Calculated properties

The Ti-S pair (Ti on Ru's site and S on Ru's site) in Ru (P63/mmc) (96-site supercell, 2.60 Å apart, on lattice sites 2.71 Å apart, sharing 2 host neighbours) was studied in PBEsol on rescaled r2SCAN geometries (remark: the same calculation in r2SCAN missed its lab check on indium's pairs in Cu and Ag), where its binding energy (positive if they attract) equals 0.185 eV.
The Ni-F pair (Ni on Cu's site and F on Cu's site) in Cu (Fm-3m) (108-site supercell, 4.33 Å apart, on lattice sites 4.37 Å apart, sharing 1 host neighbour) was studied in RPBE on rescaled r2SCAN geometries (remark: the same calculation in r2SCAN missed its lab check on indium's pairs in Cu and Ag), where its binding energy (positive if they attract) equals -0.005 eV.
Within PBEsol on rescaled r2SCAN geometries, the substitutional-interstitial W-O pair (W on the Mo site) in cubic molybdenum (Mo) (Im-3m, cubic) (108-site supercell, pair separation 4.85 Å, 1 common host neighbor, O coordinated by 6 Mo) (remark: not checked against measurements) is found to have a binding energy (positive if they attract) of 0.005 eV.